Relaxed structures from a DFT study of these cases:
- an O vacancy with added NH near the interface of amorphous HfO2 on amorphous In2O3
- an O vacancy near the interface of amorphous HfO2 on amorphous In2O3

They can include metastable forms and reference structures, such as a clean host or a free molecule. Learned potentials proposed many of the starting structures, and made any amorphous part.

A periodic cell (HHf40In52NO157, charge +6), relaxed in r2SCAN:
251
Lattice="11 0 0 0 11 0 0 0 26.2338" pbc="T T T"
Hf 5.329 5.437 0.102
Hf 7.755 8.198 0.246
O 9.529 7.185 0.298
O 5.82 9.466 0.256
O 10.902 4.572 0.447
O 1.096 0.827 0.503
In 9.799 0.199 0.594
O 3.767 6.505 0.62
O 7.703 0.875 0.714
In 1.693 5.723 0.744
O 2.709 3.689 0.94
O 2.781 9.667 1.095
In 0.757 2.852 1.284
In 5.736 0.351 1.383
In 4.337 8.34 1.425
O 3.801 1.286 1.553
O 8.708 9.462 1.659
O 9.922 1.956 1.829
In 7.951 2.826 1.919
O 5.568 4.71 1.928
O 6.673 7.56 1.93
In 10.687 8.418 1.884
O 1.421 7.329 2.218
In 2.158 0.171 2.393
O 6.119 2.082 2.601
In 4.234 3.122 2.582
O 1.02 4.815 2.838
O 8.215 4.671 3.063
O 0.241 10.221 3.074
O 1.349 1.96 3.228
In 6.443 6.009 3.311
In 7.471 9.067 3.331
O 5.661 10.209 3.279
In 10.138 5.4 3.446
O 4.313 7.519 3.429
O 9.751 7.484 3.613
In 2.44 6.489 3.805
In 10.319 1.385 3.861
O 8.306 1.93 3.991
O 3.502 4.54 4.086
O 2.775 10.552 4.442
In 6.414 0.954 4.522
O 4.362 2.01 4.533
In 1.601 3.609 4.524
O 10.431 3.501 4.766
O 6.977 7.532 4.786
In 4.347 9.101 4.872
O 7.98 10.368 4.887
In 0.93 9.601 4.97
In 8.179 3.695 5.134
O 6.303 4.972 5.169
O 2.399 8.057 5.388
O 1.29 5.628 5.529
In 8.998 7.595 5.588
O 10.808 0.449 5.664
In 4.75 3.701 5.709
O 9.148 5.553 5.659
In 3.309 0.926 6
O 6.718 2.486 6.089
O 5.207 10.793 6.194
O 1.934 2.622 6.351
O 10.609 8.807 6.421
In 5.974 6.49 6.569
In 9.078 10.515 6.606
In 10.771 4.774 6.726
O 4.785 8.155 6.828
In 2.528 6.697 7.021
O 4.136 5.269 7.135
O 8.008 8.55 7.213
In 0.473 1.551 7.425
O 4.29 2.383 7.404
O 2.095 10.911 7.511
O 9.979 3.025 7.553
In 6.125 9.567 7.709
In 6.199 1.736 7.97
O 7.59 0.177 8.088
O 1.496 4.989 8.149
O 10.262 0.034 8.342
In 0.578 9.387 8.344
In 3.046 3.683 8.418
O 6.791 6.187 8.424
O 9.674 5.83 8.458
O 1.608 7.631 8.714
In 8.358 7.448 9.001
O 7.073 3.191 9.152
O 1.682 2.172 9.281
In 9.064 3.67 9.283
In 2.977 0.481 9.399
O 5.007 0.721 9.521
In 0.428 6.013 9.578
O 6.804 9.091 9.661
O 9.883 8.762 9.842
In 6.148 4.932 9.902
In 8.762 10.815 9.883
O 1.515 10.239 10.142
O 4.341 3.778 10.184
O 9.443 1.793 10.597
O 10.567 4.329 10.56
O 4.917 6.366 10.885
In 0.537 2.554 11.002
In 5.18 2.099 11.216
O 7.868 6.95 11.178
In 6.049 8.014 11.218
O 0.393 6.886 11.44
In 1.306 8.727 11.377
O 7.268 4.255 11.6
O 3.26 1.208 11.681
O 1.929 4.2 11.906
In 9.436 8.112 11.903
O 8.715 10.169 11.942
In 3.768 5.12 12.006
O 6.74 1.14 12.087
H 3.361 0.38 12.174
In 8.31 2.551 12.276
O 3.015 7.69 12.278
O 0.655 1.624 12.862
In 0.275 5.308 12.889
O 4.6 3.408 13.036
O 5.698 8.868 13.068
O 0.07 9.01 13.083
O 2.726 9.612 13.071
O 9.778 3.917 13.186
In 7.996 5.391 13.221
N 3.241 8.486 13.219
In 7.08 10.44 13.293
In 2.701 2.52 13.448
O 9.48 6.805 13.531
In 10.196 10.844 13.47
O 9.046 1.528 13.983
O 3.962 5.85 14.099
O 7.187 3.597 14.316
O 1.344 3.87 14.419
O 6.479 6.191 14.526
O 8.831 9.42 14.597
O 3.499 1.044 14.672
Hf 10.866 2.556 14.712
O 0.787 6.369 14.663
Hf 4.818 7.872 14.842
Hf 5.332 4.282 14.881
O 6.816 0.363 15.121
Hf 10.455 7.928 15.128
O 0.306 0.452 15.166
In 2.169 10.543 15.232
Hf 2.374 5.456 15.556
O 1.288 8.691 15.564
Hf 7.838 2.188 15.714
O 4.082 9.661 15.686
O 9.521 3.535 15.805
O 3.509 3.748 15.809
O 6.448 8.457 15.775
Hf 4.927 0.58 16.189
O 5.827 2.553 16.267
O 9.193 6.4 16.257
O 3.427 7.137 16.276
Hf 8.066 9.986 16.498
O 9.07 0.777 16.576
O 0.793 2.321 16.62
Hf 7.224 6.764 16.559
O 5.713 5.298 16.696
O 10.039 9.233 16.863
Hf 9.305 4.631 17.443
O 1.76 4.979 17.373
Hf 2.202 8.34 17.413
Hf 0.002 0.646 17.457
O 6.228 10.636 17.454
O 3.631 1.067 17.599
O 7.939 3.116 17.625
O 1.626 10.332 17.574
Hf 2.495 2.99 17.664
O 7.826 8.279 17.789
Hf 6.178 3.946 18.082
O 0.613 7.36 18.081
O 7.61 5.561 18.301
O 4.33 3.374 18.506
O 10.618 4.367 18.81
Hf 9.892 8.517 18.847
O 8.483 10.294 18.767
O 1.452 1.511 18.934
O 10.024 1.516 19.019
Hf 6.55 9.583 19.131
O 3.088 8.944 19.15
Hf 2.922 0.037 19.384
Hf 1.2 5.724 19.427
O 5.8 7.746 19.368
O 3.121 6.225 19.538
O 2.092 3.765 19.611
O 8.988 7.145 19.929
O 4.931 10.575 19.903
O 6.039 4.425 20.105
O 10.566 9.842 20.149
Hf 0.212 2.821 20.161
Hf 7.074 6.351 20.333
Hf 8.886 0.538 20.406
O 7.165 1.715 20.549
Hf 4.052 3.543 20.508
Hf 4.003 7.595 20.548
O 0.46 7.327 20.621
O 3.654 1.576 20.739
O 7.189 10.143 21.018
O 0.289 4.813 21.186
O 1.937 10.625 21.187
O 9.548 2.399 21.328
O 8.421 5.031 21.252
Hf 5.612 0.669 21.541
O 5.433 6.651 21.616
Hf 0.84 8.996 21.737
Hf 7.441 3.39 21.817
O 3.182 4.644 21.913
Hf 9.86 6.44 21.86
O 1.065 2.35 21.975
O 7.783 7.489 22.018
O 5.346 2.753 22.128
O 2.731 7.917 22.065
O 9.327 0.019 22.313
O 9.995 8.44 22.617
O 4.237 10.798 22.692
Hf 2.465 0.958 22.803
Hf 8.037 9.481 22.877
Hf 1.302 4.344 23.028
O 6.467 4.713 23.157
Hf 10.218 1.665 23.271
O 0.517 6.328 23.266
O 6.76 0.24 23.433
O 8.211 2.694 23.481
Hf 4.429 4.307 23.532
Hf 6.595 6.702 23.52
O 6.187 8.73 23.677
O 0.805 0.461 23.791
O 2.95 2.748 23.758
O 1.152 8.908 23.825
O 9.03 6.226 23.914
O 10.76 3.527 24.021
Hf 2.627 7.224 24.07
O 4.664 6.281 24.198
O 2.531 5.16 24.418
Hf 5.029 10.221 24.52
Hf 10.459 7.804 24.699
O 3.142 0.36 24.811
O 8.601 8.983 24.788
O 3.529 8.835 24.918
O 9.317 0.995 24.965
Hf 7.4 1.703 25.061
In 9.391 4.643 25.264
O 4.956 3.729 25.411
O 5.476 1.042 25.532
Hf 1.781 10.042 25.523
O 6.85 6.551 25.624
O 1.26 7.27 25.63
In 3.501 2.168 25.826
O 7.85 3.507 26.106
O 10.894 9.476 26.206

A periodic cell (HHf40In52NO157, charge +5, net moment 1 μB), relaxed in r2SCAN:
251
Lattice="11 0 0 0 11 0 0 0 26.2338" pbc="T T T"
O 7.743 3.729 0
O 9.546 7.138 0.231
Hf 7.714 8.105 0.213
Hf 5.825 5.295 0.285
O 5.794 9.374 0.339
O 10.992 4.561 0.432
In 1.885 5.598 0.389
O 4.054 6.226 0.41
In 9.781 0.227 0.628
O 1.019 0.82 0.575
O 7.689 0.905 0.741
O 2.718 3.62 0.977
In 4.081 8.147 1.107
O 2.7 9.667 1.085
In 5.713 0.253 1.446
In 0.75 2.872 1.395
O 6.751 6.907 1.537
O 3.782 1.221 1.616
O 8.654 9.349 1.661
In 10.82 8.261 1.799
O 9.898 1.963 1.929
O 1.655 7.159 1.921
In 7.901 2.791 2.035
O 5.65 4.449 2.083
In 2.116 0.131 2.443
O 6.122 1.906 2.712
In 4.234 2.994 2.704
O 1.015 4.68 2.922
O 0.267 10.084 3.059
O 8.249 4.588 3.169
O 4.364 7.362 3.166
O 1.355 1.903 3.312
In 6.388 5.961 3.353
In 7.558 9.211 3.369
O 5.673 10.158 3.394
In 10.166 5.301 3.555
In 2.429 6.307 3.634
O 10.131 7.413 3.659
In 10.321 1.408 3.966
O 8.293 1.872 4.118
O 3.531 4.462 4.161
O 7.191 7.536 4.465
O 2.777 10.495 4.534
In 1.625 3.535 4.645
In 4.26 8.921 4.589
In 6.399 0.938 4.665
O 4.374 1.967 4.677
O 10.447 3.403 4.918
In 0.882 9.487 4.979
O 2.341 7.911 5.122
O 7.918 10.315 5.105
In 8.193 3.674 5.251
O 6.337 5.007 5.254
O 1.305 5.525 5.544
In 9.041 7.556 5.52
O 10.847 0.414 5.723
O 9.211 5.523 5.665
In 4.814 3.679 5.838
In 3.313 0.835 6.147
O 6.758 2.49 6.246
O 4.77 8.026 6.448
O 5.298 10.955 6.433
O 1.953 2.539 6.459
O 10.498 8.805 6.472
In 9.159 10.512 6.709
In 10.787 4.776 6.835
In 6.091 6.427 6.78
In 2.634 6.627 6.856
O 7.682 8.03 7.106
O 4.239 5.26 7.246
In 0.477 1.572 7.549
O 4.311 2.365 7.498
In 6.024 9.401 7.571
O 9.932 3.051 7.714
O 2.091 10.853 7.678
In 6.152 1.466 7.998
O 1.563 4.935 8.146
O 7.615 10.844 8.244
O 7.172 5.496 8.344
O 10.355 0.054 8.429
O 1.722 7.608 8.447
In 2.998 3.563 8.506
O 9.838 5.922 8.473
In 0.63 9.33 8.552
In 8.269 7.277 8.98
O 5.989 8.127 9.159
O 1.661 2.079 9.44
In 9.054 3.819 9.437
O 6.908 2.669 9.532
In 0.627 6.132 9.539
In 2.889 0.319 9.637
O 4.944 0.461 9.552
O 9.769 8.769 9.607
In 6.133 4.63 9.828
In 8.901 0.006 9.953
O 4.275 3.752 10.213
O 1.65 9.872 10.443
O 10.736 4.507 10.561
O 9.531 1.903 10.658
In 5.305 1.928 11.102
O 7.884 7.359 11.084
In 5.661 7.985 11.11
In 0.509 2.664 11.154
O 7.891 4.365 11.213
O 5.68 5.896 11.443
O 0.686 7.024 11.403
In 9.751 8.194 11.653
O 3.407 1.097 11.769
O 2.015 4.184 11.931
In 3.802 5.191 11.942
O 8.927 10.207 11.92
In 1.974 8.597 12.043
O 6.882 1.075 12.088
O 3.733 7.522 12.195
H 3.477 0.323 12.356
In 8.325 2.641 12.367
In 7.702 5.873 12.638
In 0.24 5.347 12.734
O 0.846 1.481 12.906
O 4.725 3.377 12.955
O 10.174 3.614 13.004
O 6.03 8.766 12.963
O 0.15 8.989 13.118
In 2.806 2.568 13.344
O 9.53 6.759 13.252
In 7.259 10.391 13.322
In 10.362 10.897 13.361
O 2.89 9.947 13.671
O 9.087 1.505 13.989
O 7.238 3.576 14.113
O 3.978 5.659 14.072
O 6.523 6.159 14.324
Hf 4.885 7.551 14.331
O 1.465 3.852 14.431
N 3.866 9.473 14.43
O 0.846 6.417 14.492
Hf 10.944 2.584 14.68
O 8.843 9.381 14.71
O 3.556 1.275 14.801
Hf 5.393 4.233 14.777
Hf 10.473 7.889 14.934
O 6.856 0.424 15.121
O 0.073 0.508 15.22
In 1.986 0.011 15.449
Hf 2.388 5.45 15.493
Hf 7.912 2.302 15.625
O 1.093 8.868 15.577
O 9.607 3.638 15.726
O 6.061 8.342 15.706
O 3.782 9.891 15.738
O 3.598 3.826 15.904
O 3.325 7.245 15.991
O 9.212 6.536 16.122
Hf 4.992 0.804 16.201
O 5.902 2.654 16.23
Hf 7.191 6.928 16.45
Hf 8.141 10.181 16.547
O 0.938 2.26 16.591
O 5.776 5.386 16.551
O 9.007 0.994 16.689
O 10.118 9.727 17.146
Hf 2.176 8.429 17.211
Hf 9.325 4.793 17.332
O 1.722 5.043 17.322
O 6.192 10.682 17.43
O 7.956 3.313 17.521
Hf 10.914 0.692 17.564
O 3.69 1.167 17.646
O 7.894 8.429 17.626
O 1.667 10.481 17.557
Hf 2.524 3.085 17.654
Hf 6.199 4.115 18.021
O 0.6 7.443 17.978
O 7.618 5.733 18.223
O 4.374 3.486 18.5
O 10.588 4.469 18.749
Hf 9.983 8.633 18.884
O 8.392 10.424 18.869
O 1.416 1.59 18.993
O 3.066 9.044 18.991
O 9.962 1.648 19.082
Hf 6.524 9.678 19.123
O 5.82 7.822 19.2
Hf 1.189 5.821 19.335
Hf 2.897 0.124 19.356
O 3.102 6.323 19.467
O 2.092 3.868 19.586
O 8.916 7.333 19.918
O 4.885 10.569 19.967
O 6.076 4.531 20.067
Hf 0.187 2.939 20.155
O 10.593 10.013 20.154
Hf 7.079 6.457 20.263
Hf 3.978 7.763 20.373
Hf 8.836 0.656 20.469
Hf 4.08 3.643 20.498
O 0.388 7.481 20.474
O 7.136 1.828 20.596
O 3.701 1.67 20.696
O 0.268 4.926 21.128
O 7.133 10.251 21.081
O 8.425 5.142 21.209
O 1.947 10.746 21.199
O 9.526 2.525 21.386
O 5.409 6.825 21.427
Hf 5.582 0.762 21.553
Hf 0.843 9.106 21.688
Hf 7.424 3.526 21.837
Hf 9.858 6.545 21.811
O 3.163 4.7 21.917
O 2.733 8.107 21.916
O 1.062 2.465 21.97
O 7.765 7.566 22.049
O 5.33 2.863 22.138
O 9.296 0.132 22.374
O 9.992 8.543 22.574
Hf 2.423 1.066 22.832
O 4.218 10.94 22.753
Hf 8.033 9.563 22.895
Hf 1.295 4.444 22.968
O 0.716 6.516 23.048
O 6.395 4.872 23.071
Hf 10.182 1.81 23.317
Hf 6.334 6.885 23.358
O 6.745 0.385 23.525
O 8.152 2.855 23.553
Hf 4.403 4.391 23.57
O 6.134 8.903 23.642
O 0.77 0.622 23.847
O 2.966 2.819 23.784
O 4.44 6.458 23.822
O 1.15 9.075 23.77
O 9.339 6.26 23.872
Hf 2.565 7.328 23.904
O 10.751 3.674 23.995
O 2.459 5.218 24.465
Hf 4.986 10.318 24.549
Hf 10.459 7.885 24.64
O 8.586 9.008 24.782
O 3.106 0.438 24.864
O 3.498 8.882 24.95
O 9.296 1.17 25.04
Hf 7.356 1.795 25.095
In 9.415 4.772 25.348
O 6.893 6.575 25.301
O 5.06 3.776 25.396
O 1.259 7.34 25.536
Hf 1.722 10.127 25.527
O 5.458 1.058 25.644
In 3.565 2.226 25.866
O 10.846 9.492 26.22

A periodic cell (HHf40In52NO157, charge +5, net moment 1 μB), relaxed in r2SCAN:
251
Lattice="11 0 0 0 11 0 0 0 26.2338" pbc="T T T"
Hf 5.331 5.436 0.103
Hf 7.748 8.197 0.238
O 9.522 7.183 0.295
O 5.82 9.466 0.253
O 10.916 4.554 0.402
O 1.093 0.82 0.517
In 9.8 0.2 0.593
O 3.764 6.499 0.617
O 7.698 0.87 0.711
In 1.689 5.706 0.709
O 2.702 3.679 0.954
O 2.767 9.641 1.115
In 0.744 2.859 1.322
In 5.728 0.347 1.379
In 4.347 8.332 1.425
O 3.786 1.269 1.557
O 8.693 9.454 1.661
O 9.914 1.946 1.839
In 7.942 2.817 1.92
O 5.557 4.701 1.929
O 6.653 7.548 1.921
In 10.667 8.405 1.894
O 1.368 7.259 2.215
In 2.142 0.155 2.408
O 6.101 2.076 2.595
In 4.215 3.11 2.587
O 0.963 4.742 2.837
O 8.22 4.656 3.067
O 0.23 10.195 3.089
O 1.331 1.933 3.256
In 6.459 5.984 3.305
In 7.462 9.05 3.335
O 5.646 10.193 3.273
O 4.284 7.511 3.421
In 10.131 5.403 3.501
O 9.713 7.488 3.626
In 2.422 6.467 3.797
In 10.293 1.363 3.875
O 8.28 1.914 3.975
O 3.47 4.523 4.087
In 6.393 0.935 4.516
O 4.341 1.99 4.536
In 1.567 3.591 4.55
O 2.751 10.542 4.461
O 10.4 3.454 4.821
O 6.956 7.507 4.773
In 4.313 9.083 4.867
O 7.961 10.358 4.89
In 0.898 9.601 5.007
In 8.17 3.667 5.146
O 6.296 4.942 5.16
O 2.355 8.037 5.36
O 1.242 5.608 5.517
O 9.144 5.54 5.65
In 8.966 7.581 5.613
O 10.763 0.435 5.682
In 4.738 3.683 5.707
In 3.283 0.911 6.025
O 6.712 2.448 6.087
O 5.182 10.769 6.203
O 1.91 2.612 6.378
O 10.558 8.801 6.444
In 5.964 6.474 6.56
In 9.029 10.481 6.635
In 10.738 4.772 6.777
O 4.731 8.111 6.803
In 2.52 6.684 7
O 4.12 5.248 7.12
O 7.922 8.51 7.208
In 0.427 1.558 7.44
O 4.28 2.371 7.388
O 2.051 10.898 7.52
O 9.945 3.047 7.64
In 6.039 9.539 7.739
In 6.169 1.673 7.952
O 7.56 0.115 8.138
O 1.484 4.99 8.151
O 10.24 0.046 8.341
In 3.008 3.648 8.408
O 6.838 6.044 8.362
In 0.516 9.361 8.4
O 9.66 5.865 8.48
O 1.607 7.632 8.658
In 8.262 7.438 9.032
O 7.047 3.07 9.18
O 1.652 2.156 9.296
In 2.905 0.434 9.434
In 9.015 3.732 9.379
O 4.949 0.638 9.477
In 0.432 6.063 9.575
O 6.643 8.947 9.634
In 6.103 4.83 9.834
O 9.781 8.781 9.784
In 8.8 10.891 9.904
O 4.305 3.708 10.153
O 1.436 10.2 10.181
O 9.462 1.843 10.633
O 10.594 4.394 10.58
O 4.997 6.259 10.854
In 0.529 2.605 11.02
In 5.163 2.035 11.16
O 7.859 7.02 11.252
In 5.959 7.985 11.282
O 7.487 4.305 11.434
O 0.416 6.959 11.43
In 1.472 8.741 11.529
O 3.267 1.172 11.687
O 1.941 4.232 11.908
In 9.492 8.16 11.868
O 8.772 10.22 11.935
In 3.745 5.196 12.023
O 6.752 1.144 12.055
H 3.373 0.335 12.174
O 3.23 7.699 12.156
In 8.296 2.577 12.322
O 0.691 1.645 12.866
In 0.286 5.359 12.882
O 4.624 3.45 12.994
O 2.835 9.665 13.02
In 8.014 5.465 13.119
O 5.81 8.87 13.115
O 0.088 9.029 13.132
O 9.828 3.927 13.191
N 3.31 8.427 13.273
In 7.127 10.453 13.291
In 2.733 2.552 13.424
O 9.529 6.829 13.508
In 10.225 10.872 13.482
O 9.076 1.542 13.992
O 3.998 5.865 14.12
O 7.202 3.568 14.228
O 1.381 3.902 14.417
O 6.532 6.17 14.492
O 8.839 9.454 14.591
O 3.526 1.084 14.66
Hf 10.898 2.598 14.699
O 0.822 6.405 14.667
Hf 5.366 4.287 14.848
Hf 4.806 7.895 14.831
In 2.208 10.489 14.973
O 6.825 0.387 15.117
Hf 10.473 7.954 15.113
O 0.371 0.476 15.168
Hf 2.405 5.486 15.562
O 1.28 8.746 15.599
Hf 7.861 2.199 15.705
O 4.069 9.684 15.703
O 9.528 3.553 15.797
O 3.538 3.772 15.808
O 6.46 8.465 15.774
Hf 4.915 0.593 16.179
O 5.851 2.582 16.252
O 9.217 6.416 16.253
O 3.434 7.163 16.293
Hf 7.243 6.779 16.527
Hf 8.069 9.999 16.492
O 9.087 0.786 16.568
O 0.803 2.374 16.618
O 5.738 5.317 16.668
O 10.028 9.229 16.855
Hf 0.045 0.674 17.428
Hf 9.32 4.65 17.433
O 1.783 5.003 17.38
Hf 2.209 8.395 17.411
O 6.228 10.647 17.444
O 3.639 1.083 17.602
O 7.954 3.132 17.621
Hf 2.512 3.013 17.654
O 1.584 10.334 17.7
O 7.827 8.284 17.796
Hf 6.19 3.964 18.059
O 0.637 7.388 18.102
O 7.619 5.576 18.288
O 4.345 3.395 18.504
O 10.629 4.382 18.808
Hf 9.891 8.534 18.836
O 8.48 10.307 18.763
O 1.47 1.552 18.924
O 10.05 1.503 19.019
Hf 6.548 9.6 19.122
O 3.136 8.942 19.158
Hf 2.92 0.048 19.375
Hf 1.216 5.741 19.425
O 5.812 7.762 19.389
O 2.102 3.784 19.615
O 3.147 6.2 19.581
O 9.023 7.131 19.919
O 4.939 10.613 19.891
Hf 0.222 2.831 20.15
O 6.06 4.433 20.096
O 10.525 9.831 20.192
Hf 7.093 6.358 20.312
Hf 8.902 0.535 20.402
Hf 4.056 3.568 20.501
O 7.173 1.718 20.554
O 0.49 7.333 20.645
Hf 4.016 7.595 20.558
O 3.654 1.599 20.744
O 7.186 10.149 21.017
O 0.294 4.825 21.188
O 1.932 10.636 21.179
O 9.554 2.404 21.32
O 8.424 5.041 21.265
Hf 5.61 0.685 21.529
O 5.452 6.632 21.617
Hf 0.839 9.007 21.744
Hf 7.445 3.396 21.812
O 3.183 4.644 21.931
Hf 9.873 6.446 21.856
O 1.07 2.359 21.972
O 7.793 7.501 22.006
O 5.351 2.767 22.125
O 2.751 7.93 22.08
O 9.317 0.029 22.323
O 9.999 8.444 22.63
O 4.239 10.808 22.689
Hf 2.463 0.963 22.799
Hf 8.035 9.485 22.871
Hf 1.304 4.35 23.028
O 6.475 4.703 23.182
Hf 10.219 1.671 23.264
O 0.52 6.331 23.278
O 6.759 0.239 23.442
O 8.209 2.69 23.477
Hf 4.434 4.302 23.538
Hf 6.601 6.698 23.503
O 6.186 8.727 23.674
O 0.802 0.466 23.782
O 2.95 2.745 23.767
O 1.157 8.914 23.83
O 9.027 6.231 23.911
O 10.749 3.536 24.001
Hf 2.633 7.226 24.071
O 4.665 6.278 24.193
O 2.524 5.161 24.436
Hf 5.028 10.224 24.512
Hf 10.459 7.807 24.7
O 3.135 0.351 24.814
O 8.598 8.989 24.789
O 3.536 8.832 24.929
O 9.322 1.007 24.97
Hf 7.4 1.698 25.056
In 9.382 4.639 25.252
O 4.943 3.728 25.424
O 5.47 1.044 25.533
Hf 1.783 10.029 25.538
O 6.848 6.552 25.616
O 1.265 7.289 25.634
In 3.485 2.16 25.832
O 7.844 3.506 26.106
O 10.889 9.473 26.214

A periodic cell (HHf40In52NO157, charge +6), relaxed in HSE06:
251
Lattice="11 0 0 0 11 0 0 0 26.2338" pbc="T T T"
Hf 5.304 5.441 0.111
O 9.53 7.19 0.328
Hf 7.767 8.183 0.284
O 5.78 9.457 0.292
O 10.936 4.518 0.371
O 1.085 0.834 0.508
In 9.795 0.189 0.604
O 3.737 6.494 0.625
O 7.703 0.852 0.719
In 1.67 5.69 0.743
O 2.717 3.667 0.949
O 2.725 9.671 1.093
In 0.752 2.846 1.304
In 5.739 0.351 1.399
In 4.266 8.346 1.378
O 3.807 1.281 1.566
O 8.717 9.464 1.691
O 9.925 1.927 1.848
In 7.968 2.802 1.922
O 5.568 4.734 1.942
In 10.697 8.411 1.899
O 6.724 7.558 1.964
O 1.389 7.252 2.223
In 2.15 0.176 2.393
O 6.131 2.091 2.591
In 4.25 3.128 2.578
O 0.963 4.729 2.801
O 8.255 4.65 3.069
O 0.278 10.183 3.082
O 1.337 1.94 3.24
In 6.541 5.991 3.296
O 5.69 10.252 3.314
O 4.274 7.611 3.38
In 7.465 9.086 3.354
In 10.164 5.403 3.495
O 9.798 7.466 3.637
In 2.473 6.507 3.793
In 10.319 1.406 3.884
O 8.308 1.938 3.998
O 3.476 4.561 4.067
In 6.426 0.978 4.539
O 4.378 2.056 4.53
In 1.599 3.606 4.507
O 2.787 10.57 4.463
O 10.43 3.49 4.802
O 7.032 7.516 4.773
In 4.348 9.134 4.851
O 7.976 10.374 4.919
In 0.952 9.61 4.973
In 8.177 3.703 5.129
O 6.297 4.99 5.158
O 2.406 8.045 5.38
O 1.25 5.621 5.492
In 9.026 7.595 5.59
O 10.814 0.452 5.661
In 4.741 3.74 5.697
O 9.154 5.549 5.669
In 3.337 0.959 5.998
O 6.736 2.513 6.094
O 5.226 10.865 6.215
O 1.946 2.615 6.322
O 10.632 8.823 6.41
In 5.971 6.504 6.559
In 9.105 10.52 6.609
In 10.768 4.752 6.726
O 4.867 8.214 6.744
In 2.469 6.665 6.98
O 4.114 5.317 7.096
O 8.054 8.562 7.212
In 0.507 1.549 7.412
O 4.314 2.45 7.393
O 2.119 10.94 7.507
O 10.026 3.016 7.584
In 6.173 9.595 7.659
In 6.216 1.767 7.969
O 7.619 0.204 8.096
O 1.498 4.967 8.143
O 10.299 0.035 8.335
In 0.6 9.388 8.332
In 3.073 3.704 8.439
O 6.78 6.196 8.412
O 9.672 5.828 8.462
O 1.566 7.603 8.645
In 8.354 7.458 8.989
O 7.097 3.217 9.164
O 1.715 2.179 9.292
In 9.085 3.666 9.279
In 2.991 0.485 9.388
O 5 0.793 9.512
In 0.425 6.008 9.563
O 6.754 9.102 9.617
O 9.873 8.798 9.847
In 6.194 4.961 9.933
In 8.802 10.826 9.873
O 1.602 10.166 10.104
O 4.373 3.81 10.187
O 10.578 4.325 10.55
O 9.46 1.795 10.602
O 4.946 6.366 10.921
In 0.561 2.576 10.997
O 7.861 6.997 11.112
In 5.167 2.116 11.211
In 6.043 8.04 11.183
O 0.371 6.898 11.414
In 1.267 8.741 11.395
O 7.317 4.29 11.626
O 3.273 1.207 11.691
O 1.934 4.252 11.889
In 9.403 8.126 11.894
O 8.68 10.184 11.944
In 3.779 5.127 12.011
O 6.725 1.194 12.105
H 3.372 0.382 12.178
In 8.327 2.562 12.257
O 2.989 7.705 12.278
O 0.678 1.662 12.849
In 0.285 5.324 12.866
O 4.585 3.417 13.04
O 5.704 8.878 13.042
O 0.035 9.028 13.062
O 2.719 9.608 13.069
O 9.799 3.933 13.195
N 3.233 8.495 13.198
In 8.015 5.366 13.287
In 7.037 10.471 13.264
In 2.705 2.514 13.45
O 9.458 6.818 13.513
In 10.144 10.828 13.515
O 9.051 1.546 13.968
O 3.962 5.857 14.101
O 7.189 3.607 14.341
O 1.369 3.875 14.407
O 6.472 6.183 14.542
O 0.771 6.364 14.65
O 8.832 9.409 14.602
O 3.48 1.047 14.687
Hf 10.877 2.572 14.687
Hf 4.817 7.878 14.829
Hf 5.327 4.286 14.889
O 6.818 0.352 15.111
O 0.309 0.466 15.146
Hf 10.433 7.916 15.128
In 2.159 10.543 15.239
Hf 2.368 5.462 15.546
O 1.264 8.698 15.56
Hf 7.842 2.178 15.711
O 4.077 9.666 15.664
O 9.525 3.513 15.811
O 3.515 3.766 15.822
O 6.441 8.445 15.772
Hf 4.923 0.574 16.19
O 9.165 6.374 16.25
O 5.828 2.541 16.262
O 3.411 7.154 16.258
Hf 8.059 9.969 16.497
O 9.072 0.757 16.567
O 0.806 2.33 16.605
Hf 7.205 6.754 16.574
O 5.707 5.285 16.707
O 10.006 9.176 16.862
Hf 0.007 0.676 17.447
Hf 9.296 4.616 17.442
O 1.762 4.984 17.366
Hf 2.183 8.344 17.409
O 6.227 10.627 17.45
O 3.625 1.05 17.596
O 7.933 3.106 17.617
O 1.599 10.333 17.568
Hf 2.501 3 17.657
O 7.798 8.271 17.798
Hf 6.177 3.932 18.086
O 0.605 7.359 18.088
O 7.605 5.543 18.305
O 4.335 3.346 18.515
O 10.619 4.361 18.802
O 8.478 10.281 18.769
O 1.456 1.519 18.923
Hf 9.876 8.507 18.86
O 10.03 1.504 19.022
O 3.087 8.953 19.134
Hf 6.545 9.578 19.133
Hf 2.92 0.039 19.388
Hf 1.194 5.722 19.423
O 5.793 7.745 19.389
O 3.102 6.25 19.536
O 2.097 3.768 19.602
O 8.959 7.148 19.944
O 4.93 10.567 19.913
O 6.031 4.416 20.107
Hf 0.214 2.817 20.159
O 10.545 9.832 20.166
Hf 8.894 0.517 20.413
Hf 7.059 6.344 20.355
Hf 4.054 3.524 20.511
O 7.17 1.702 20.57
O 0.43 7.324 20.619
Hf 3.991 7.604 20.552
O 3.651 1.559 20.751
O 7.191 10.132 21.022
O 0.288 4.803 21.175
O 1.931 10.613 21.188
O 9.561 2.368 21.33
O 8.412 5.02 21.258
Hf 5.62 0.653 21.549
O 5.415 6.656 21.626
Hf 0.823 8.986 21.747
Hf 7.43 3.383 21.829
O 3.185 4.626 21.905
Hf 9.849 6.432 21.869
O 1.076 2.342 21.967
O 7.773 7.465 22.047
O 5.345 2.743 22.126
O 2.71 7.918 22.066
O 9.32 0 22.323
O 9.982 8.422 22.631
O 4.239 10.797 22.704
Hf 2.474 0.958 22.798
Hf 8.029 9.466 22.892
Hf 1.302 4.335 23.01
O 6.454 4.714 23.155
O 0.521 6.32 23.248
Hf 10.218 1.643 23.27
O 6.754 0.223 23.445
O 8.206 2.674 23.483
Hf 4.416 4.303 23.537
Hf 6.57 6.702 23.544
O 6.173 8.728 23.684
O 0.816 0.45 23.785
O 2.954 2.742 23.761
O 1.13 8.892 23.839
O 9.049 6.2 23.942
O 10.753 3.511 23.979
Hf 2.599 7.221 24.075
O 4.654 6.274 24.218
O 2.533 5.154 24.388
Hf 5.016 10.216 24.533
Hf 10.446 7.783 24.714
O 3.144 0.37 24.818
O 8.585 8.952 24.798
O 3.5 8.84 24.929
O 9.324 0.98 24.972
Hf 7.408 1.679 25.07
In 9.402 4.588 25.238
O 4.952 3.73 25.418
O 5.482 1.029 25.546
Hf 1.753 10.07 25.513
O 6.828 6.556 25.645
O 1.238 7.226 25.628
In 3.511 2.163 25.836
O 7.88 3.472 26.114
O 10.886 9.469 26.219
